First-principles data

At the r2SCAN+rVV10 level, N2O on suspended monolayer hexagonal BN (intact molecule, surface coverage 0.74 nm^-2) shows a shortest nonbonded distance from adsorbate O to surface B of 3.16 Å, a largest change in N-O bond length on adsorption of 0.001 Å and a largest change in N-N bond length on adsorption of 0.000 Å.